Computed values

Within DFT (PBEsol), trigonal Sn₂ZrO₆ (space group P3̄1m, No. 162) is found to have a single-crystal elastic constant C33 of 224.1 GPa, a single-crystal elastic constant C44 of 126.9 GPa, a Poisson's ratio from the Hill-averaged bulk and shear moduli of 0.289, a longitudinal wave speed cL in a polycrystal of 7.054 km/s, a polycrystalline shear wave velocity of 3.845 km/s and a Debye characteristic temperature from elastic data of 554.5 K.
hexagonal Ta₂SrCa₃O₉ (space group P6₃/m, No. 176) was studied in MACE-MPA-0 (machine-learned potential), where its formation enthalpy equals -3.2 eV per atom.